First-principles data

| Crystal | System | Theory | Remark | Thermodynamic charge transition level ε(+2/+1) referenced to the GaAs valence band maximum [eV] | (+2/+1) charge transition level below the CBM of GaAs [eV] | (+2/+1) charge transition level above the a-Al<sub>2</sub>O<sub>3</sub> VBM [eV] | E<sub>C</sub> − E<sub>t</sub> (+2/+1, a-Al<sub>2</sub>O<sub>3</sub>) [eV] |
|---|---|---|---|---|---|---|---|
| O monovacancy near the interface of Al<sub>2</sub>O<sub>3</sub>-capped, As-terminated GaAs(001) | 2.2 Å into the amorphous Al2O3 from interface 1, the upper As-terminated (001) face of GaAs against Al2O3, at a site bonded to 4 Al | HSE06 | one site in one model; a metastable level; a nearby site is lower; a lower state of another sort isn't counted; includes a wider rearrangement of the stack; not converged with the cell's size; a lower structure may be missing; this method missed its lab check | 0.25 | 1.00 | 4.20 | 1.23 |